First-principles data

When [Ce(H₃SiO₄)(OH)(H₂O)₆]²⁺(aq) (square antiprismatic, singlet, ligand bound by 1 O, protonated at O ×3; ligand, in any protonation state: silicate) is calculated with ωB97M-V/SMD//B3LYP-D4 with 12 explicit outer waters, the Σq_IAO(outer H2O) is 0.61 e.
When [Hg(C₃H₄N₂)₂(H₂O)₃]²⁺(aq) (square pyramidal, singlet, ligand bound by 2 ring N, protonated at ring N ×2; ligand, in any protonation state: imidazole) is calculated with ωB97M-V/SMD//B3LYP-D4 with 12 explicit outer waters, the Σq_IAO(outer H2O) is 0.33 e.
When [Ru(C₂H₈N₂)₂(OH)(H₂O)]²⁺(aq) (octahedral, doublet, ligand bound by 4 amine N; ligand, in any protonation state: ethylenediamine) is calculated with ωB97M-V/SMD//B3LYP-D4 with 12 explicit outer waters, the Σq_IAO(outer H2O) is 0.18 e.
We ran ωB97M-V/SMD//B3LYP-D4 with 12 explicit outer waters on [Ge(C₂H₃NO₂)(OH)₄]²⁻(aq) (octahedral, singlet, ligand bound by 1 O on N and 1 carbonyl O; ligand, in any protonation state: acetohydroxamate) and found that its Σq_IAO(outer H2O) is -0.79 e.
We ran ωB97M-V/SMD//B3LYP-D4 with 12 explicit outer waters on [MoO(C₆H₄O₂)(OH)(H₂O)₂](aq) (octahedral, doublet, ligand bound by 2 phenolic O; ligand, in any protonation state: catecholate) and found that its Σq_IAO(outer H2O) is 0.10 e.
We ran ωB97M-V/SMD//B3LYP-D4 with 12 explicit outer waters on [GeCl(OH)(H₂O)](aq) (S = 0 state in trigonal-pyramidal geometry) and found that its Σq_IAO(outer H2O) is 0.06 e.
We ran ωB97M-V/SMD//B3LYP-D4 with 12 explicit outer waters on the [Ga(C₁₀H₈N₂)(H₂O)₄]³⁺ complex in water (octahedral, singlet, ligand bound by 2 ring N; ligand, in any protonation state: 2,2′-bipyridine) and found that its Σq_IAO(outer H2O) is 0.77 e.
We ran ωB97M-V/SMD//B3LYP-D4 with 12 explicit outer waters on aqueous [Mo(C6H6O7)(OH)2(H2O)] (octahedral, triplet, ligand bound by 1 alcohol OH and 2 carboxyl O, protonated at carboxyl O and coordinated alcohol O; ligand, in any protonation state: citrate) and found that its Σq_IAO(outer H2O) is 0.23 e.
We ran ωB97M-V/SMD//B3LYP-D4 with 12 explicit outer waters on [Hf(C₉H₆NO)(OH)₃(H₂O)](aq) (octahedral, singlet, ligand bound by 1 phenolic O and 1 ring N; ligand, in any protonation state: 8-hydroxyquinolinate) and found that its Σq_IAO(outer H2O) is -0.11 e.
We ran ωB97M-V/SMD//B3LYP-D4 with 12 explicit outer waters on [GeCl₂(H₂O)](aq) (S = 0 state in trigonal-pyramidal geometry) and found that its Σq_IAO(outer H2O) is 0.15 e.
We ran ωB97M-V/SMD//B3LYP-D4 with 12 explicit outer waters on aqueous [Ce(C10H12N2O8)(H2O)2] (dodecahedral, singlet, ligand bound by 2 amine N and 4 carboxyl O; ligand, in any protonation state: ethylenediaminetetraacetate) and found that its Σq_IAO(outer H2O) is 0.01 e.
When aqueous [Co(C10H8N2)(H2O)4]²⁺ (octahedral, quartet, ligand bound by 2 ring N; ligand, in any protonation state: 2,2′-bipyridine) is calculated with ωB97M-V/SMD//B3LYP-D4 with 12 explicit outer waters, the Σq_IAO(outer H2O) is 0.40 e.
We ran ωB97M-V/SMD//B3LYP-D4 with 12 explicit outer waters on [Y(C₂H₄O₇P₂)(H₂O)₄]⁻(aq) (capped trigonal prismatic, singlet, ligand bound by 3 phosphoryl O, protonated at alcohol O; ligand, in any protonation state: 1-hydroxyethane-1,1-diphosphonate) and found that its Σq_IAO(outer H2O) is -0.26 e.
We ran ωB97M-V/SMD//B3LYP-D4 with 12 explicit outer waters on [Ce(C₂O₄)₂(OH)(H₂O)₄]²⁻(aq) (capped square antiprismatic, doublet, ligand bound by 4 carboxyl O; ligand, in any protonation state: oxalate) and found that its Σq_IAO(outer H2O) is -0.39 e.